Computed values

Within HSE06, a (100) slab of Na₂MgSnSe₄ in #82 (t_film = 17.2 Å) is found to have a theoretical band gap E_g of 2.47 eV.

Within HSE06, a (001) slab of Ni₃Si₄ in #12 (t_film = 13.5 Å) is found to have a theoretical band gap E_g of 0.00 eV.